- unsupported 8-cation-layer Hf0.5Zr0.5O2 (100) slab cleaved from the tetragonal P42/nmc phase, top and bottom each with 3 replacement(s) of one O by 2 F per 37 Å² cell, alternating atomic layers of Hf and Zr, (hkl) in the 3.6 × 3.6 × 5.2 Å setting: one-shot HSE06 on r2SCAN+rVV10 orbitals and geometries (remark: not checked against measurements; it may have no barrier to the lower form; only metastable; the k-mesh can miss a band edge) electron affinity (face with the lower vacuum level) 4.62 eV
- free-standing (101) slab of polar orthorhombic (Pca21) HfO2 with 8 cation layers, polar axis along c, 3 HCl adsorbed on each surface per 36 Å² cell: r2SCAN+rVV10 (remark: not checked against measurements; it may have no barrier to the lower form; sensitive to the arrangement of H; only metastable; the k-mesh can miss a band edge) electron affinity (from the bulk band edge, polarization's positive face) 3.64 eV, electron affinity (from the bulk band edge, polarization's negative face) 4.23 eV
- free-standing fluorite (Fm-3m) CeO2(100) slab with 6 cation layers, 29 Å² surface cell, 1 HCl added to each of the top and bottom faces: r2SCAN+rVV10 (remark: not checked against measurements; sensitive to the arrangement of H; the k-mesh can miss a band edge) electron affinity (from the bulk band edge, mean of both faces) 6.03 eV
- isolated Al2O3(010) slab of 10 cation layers built from the θ phase (C2/m), indices for (a, b, c) = (11.8, 2.9, 5.6) Å, 3 HF(ads) per 64 Å² on each side: one-shot HSE06 on r2SCAN+rVV10 orbitals and geometries (remark: not checked against measurements; sensitive to the arrangement of H; the k-mesh can miss a band edge) electron affinity (from the bulk band edge, mean of both faces) 2.55 eV